Calculated properties

Task: estimate the r2SCAN result for TiNbPt2 (P4/mmm).
Answer: reflectance (450 nm) 53 %, reflectance (550 nm) 59 %, reflectance (633 nm) 64 % and reflectance (650 nm) 64 %

Task: estimate the r2SCAN result for monoclinic Ba-Sr-Ca compound Ba₂SrCa₆ (C2/m, monoclinic).
Answer: nearest neighbours (Ca–Ca) 3.83 Å, nearest neighbours (Sr–Ca) 3.98 Å and nearest neighbours (Ba–Ca) 4.17 Å